Simulation summary

compound, space group, functional, volume [Å³/atom]
ZrTiGa2, P4/mmm, r2SCAN, 17.1